Calculated properties

We ran rev-vdW-DF2 on RuF3 adsorbed on C-precovered (7.4 nm⁻²) Al-terminated RuAl(100) (slab cell with a surface area of 1.07 nm²) (remark: the surface itself rearranges; the layer rearranges into a lower form than its reference; the layer has a lower arrangement that the search missed; the search may have missed a lower arrangement of the layer) and found that its nearest-neighbour Ru_ads–Al_surf distance is 2.43 Å, its nearest-neighbour F_ads–Al_surf distance is 1.74 Å and its longest intra-adsorbate Ru-F bond length is 2.36 Å.